DFT results

DFT-r2SCAN predicts that Zr<sub>2</sub>AlSi (No. 11) (nonmagnetic calculation) has a calculated electronic band gap of 0.00 eV.

r²SCAN+U+rVV10 predicts that InF3 (R-3c) has a calculated direct band gap of 5.12 eV. When it is measured, the band gap is 8.2 eV.

DFT-r2SCAN gives LiCaAlF<sub>6</sub> (lithium calcium aluminum fluoride) (No. 163) a bulk modulus K of 75 GPa.

DFT-r2SCAN gives Rh2GaPb (P63/mmc) a bulk modulus K of 144 GPa.